First-principles data

| compound | case | method | remark | result |
|---|---|---|---|---|
| hydroxyl-covered monoclinic HfO2(-111) with OH densities of 2.3 nm⁻² (terminal) and 2.3 nm⁻² (bridging) | surface O atom (bonded to Hf, and to Zr of the adsorbate; accepting an H bond from O; level with the adsorbate-free surface's top heavy atom) beside the adsorbed product of the step O-Zr(C5H5)(NMe2)2* + H2O → O-Zr(C5H5)(NMe2)(OH)* + HNMe2 (earlier: ZrCp(NMe2)3 binds at O-H and loses NMe2 as HNMe2), at a coverage of 0.76/nm² | HSE06 ΔSCF on r2SCAN+rVV10 geometries | its lab check passed, but had no case like this; the product may have lower forms | O 1s binding energy (referenced to the vacuum level of the adsorbate-free surface, calibrated to one measured line) 534.81 eV; ΔBE(O 1s) vs. the substrate peak -0.38 eV |
| ZrO2(-111) (monoclinic, hydroxylated, bridging OH at 4.5 nm⁻²) | surface O atom (bonded to H and Zr; 0.8 Å above the adsorbate-free surface's top heavy atom) beside intact adsorbed Ti(NMe2)4, at a coverage of 0.75/nm² | HSE06 ΔSCF on r2SCAN+rVV10 geometries | its lab check passed, but had no case like this; a bond of the surface opens | O 1s binding energy (referenced to the vacuum level of the adsorbate-free surface, calibrated to one measured line) 534.99 eV; ΔBE(O 1s) vs. the substrate peak 0.36 eV |
| amorphous SiO2 with 2.1 OSiMe3 and 2.1 OH per nm² | O atom (bonded to C and Si of the surface) of reacted atomic O (turned into CH3O (with CH3 from the slab, on Si)), coverage 0.69 per nm² | r2SCAN ΔSCF on r2SCAN+rVV10 geometries | its lab check passed, but had no case like this; one small patch, and a learned potential made the glass; the surface is metastable, as it has a lower form; other products may be lower | O 1s binding energy (referenced to the vacuum level of the adsorbate-free surface, calibrated to one measured line) 536.97 eV; ΔBE(O 1s) vs. the substrate peak -0.62 eV; initial-state component of the O 1s binding energy shift with respect to the substrate line -0.84 eV; final-state relaxation term in BE(O 1s) − BE(substrate O 1s) 0.22 eV |
| hydroxylated α-Al2O3 (0001) facet with bridge-bonded OH at a surface concentration of 15.3/nm² | O atom (in a molecule with no bond to the surface; bonded to C and Si; one of 3 alike) of intact adsorbed (3-aminopropyl)triethoxysilane, at a coverage of 0.73/nm² | HSE06 ΔSCF on r2SCAN+rVV10 geometries | its lab check passed, but had no case like this | O 1s binding energy (referenced to the vacuum level of the adsorbate-free surface, calibrated to one measured line) 537.17 eV; ΔBE(O 1s) vs. the substrate peak 3.01 eV |